Calculated properties

Crystal & Space group & System & Method & Remark & Result \\
\hline
HgSe & Pmmn & (100) surface, 8.7 Å film & PBEsol & - & surface formation energy 0.19 J m⁻² \\
Pt3Al4 & C2/m, No. 12 & - & r2SCAN & - & volume 15.5 A^3/atom \\
La4Y2C3Se3 & C2/m, No. 12 & - & r2SCAN & doubtful: the gap is so narrow that the bands may be crossed or inverted & calculated bandgap energy 0.14 eV \\
In6P5As & Pm, No. 6 & Te_P center (site 2 of 5), 1 in 10 & vdW-DF3-opt2 & doubtful: it includes the strain energy of another functional's geometry & substitutional energy 0.45 eV \\